Simulation summary

formula & method & thermal desorption temperature [K] \\
\hline
+1.5% strained Pt₃Sn/Re(0001) surface at 180 °C & RPBE adsorption energies and vibrations in a desorption rate by detailed balance & 217 \\
Pd(111) at 200 °C & RPBE adsorption energies and vibrations in a desorption rate by detailed balance & 498 \\
Pt/Re/Ru(0001) at 0 °C & RPBE adsorption energies and vibrations in a desorption rate by detailed balance & 265 \\
+1.5% strained Rh₃Cu/Ir(111) surface at 180 °C & RPBE adsorption energies and vibrations in a desorption rate by detailed balance & 509 \\